DFT results

Q: What does r2SCAN meta-GGA give for La3YO6 (R-3) (at 600 K)?
A: The 50% thermal conductivity accumulation frequency is 48 cm⁻¹ and the 90% thermal conductivity accumulation frequency is 118 cm⁻¹.

Q: What does r2SCAN meta-GGA give for orthorhombic BaZn2As2?
A: The F_vib(50 K) is 24 meV/atom, the F_vib(100 K) is 18 meV/atom, the F_vib(200 K) is -6 meV/atom, the F_vib(298 K) is -41 meV/atom, the F_vib(600 K) is -193 meV/atom and the F_vib(1000 K) is -454 meV/atom.